When BiSbSe6Y2 (space group Pm, No. 6) is calculated with GLLB-SC, the calculated energy band gap is 1.43 eV.
When C5Si2Ta2Ti (space group P3m1, No. 156) is calculated with r2SCAN, the lowest Γ-point phonon frequency excluding acoustic modes (imaginary reported as negative) is 55.87 cm⁻¹.
We ran HSE06+D3(BJ) on the lanthanum carbide La5C (space group R-3m, No. 166) and found that its enthalpy of formation is -0.07 eV per atom.
When Sr3AsBr3 (space group Pm-3m) is calculated with r²SCAN+SOC, the average electron effective mass is 0.41 m_e.
We ran BEEF-vdW on ditungsten nitride (space group P6_3/mmc, No. 194) (+4.5% isotropic strain within the (10-10) plane) and found that its mean atomic volume is 12.9 Å^3/atom.
We ran LDA on In2Au2Pd (space group P-3m1) (remark: doubtful: it includes the strain energy of another functional's geometry) and found that its enthalpy of formation is -0.22 eV per atom.
We ran PET-OMat-S (machine-learned potential) on intermetallic Eu2Bi3 (space group Immm, No. 71) and found that its enthalpy of formation is -0.68 eV per atom.
We ran HISS on intermetallic TiAu2Zn (space group P4/mmm, No. 123) (at the lattice parameters of ScAu2Zn) and found that its calculated energy band gap is 0.00 eV.